DFT results

| compound | space group | case | functional | result |
|---|---|---|---|---|
| B3PAsSb | Cm | +1.6% strain applied along the [100] axis | DFT (r2SCAN) | energy relative to the unstrained structure 3.553 meV atom⁻¹; uniaxial tensile stress (negative in compression) 5.010 GPa |
| NaAgF6 | R-3 | +2% uniaxial strain along [1-100], other dimensions held | DFT (r2SCAN) | energy relative to the unstrained structure 0.445 meV atom⁻¹; uniaxial tensile stress (negative in compression) 0.500 GPa |
| RuIn3 | P42/mnm | +2.4% uniaxial strain along [110], other dimensions held | MACE-MPA-0 (machine-learned potential) | energy relative to the unstrained structure 6.268 meV atom⁻¹; uniaxial tensile stress (negative in compression) 3.581 GPa |
| gallium monosulfide | R-3m | under +0.75% shear between [11-20] and [0001] | BEEF-vdW | energy relative to the unstrained structure 0.012 meV atom⁻¹; stress in shear 0.073 GPa |